* MoW2Mn6Si3 in C2/m: SCAN (remark: doubtful: it includes the strain energy of another functional's geometry) ΔH_mix relative to WMn2Si (P4/mmm) and MoMn2Si (P4/mmm) -0.076 meV/atom